Crystal & Symmetry & Functional & Computed band gap [eV] \\
\hline
cesium potassium antimonide CsKSb & #62 & r²SCAN+rVV10 & 0.48 \\
InMgBaLiTe3 & #160 & HSE & 1.69 \\